DFT results

Ta6Te3S (Amm2), -3% uniaxial strain along [010]
functional: rVV10
electronic DOS in a window of about ±0.2 eV centered on the Fermi energy: 0.636 states/eV per atom
uniaxial tensile stress (negative in compression): -5.842 GPa

tetragonal Au2MgCa (No. 123), +2.4% shear strain between [100] and [001]
functional: r²SCAN+SOC
electronic DOS in a window of about ±0.2 eV centered on the Fermi energy: 0.355 states/eV per atom
mean magnitude of the group velocity on the Fermi surface: 8.744 10⁵ m/s
strain energy per atom: 1.158 meV/atom
tangential stress: 0.762 GPa

orthorhombic VGe2 (No. 70)
functional: r²SCAN+rVV10
electronic DOS in a window of about ±0.2 eV centered on the Fermi energy: 0.630 states/eV per atom

orthorhombic HfZr2N3 (No. 71), on the lattice of Zr2NbN3
functional: HISS
electronic DOS in a window of about ±0.2 eV centered on the Fermi energy: 0.255 states/eV per atom

orthorhombic ZnSbS (No. 31)
functional: HSE06
electronic DOS in a window of about ±0.2 eV centered on the Fermi energy: 0.095 states/eV per atom

orthorhombic VMo2WC4 (No. 25)
functional: HSE06
electronic DOS in a window of about ±0.2 eV centered on the Fermi energy: 0.340 states/eV per atom

tetragonal Cu2Zr2Si2AsP (No. 99)
functional: AM05
electronic DOS in a window of about ±0.2 eV centered on the Fermi energy: 0.175 states/eV per atom

cubic NiCuV6 (No. 200)
functional: HSE06
electronic DOS in a window of about ±0.2 eV centered on the Fermi energy: 0.940 states/eV per atom